Crystal  Symmetry  System  Theory  Result
monoclinic FeSc₂Si₂  C2/m  -  vdW-DF2  density of electronic states g(E) within roughly 0.4 eV on either side of the Fermi level 0.697 states/eV per atom
orthorhombic InSc₂N₃  Pmmn  (010) slab, film thickness 6.8 Å  WC  electron affinity χ 2.72 eV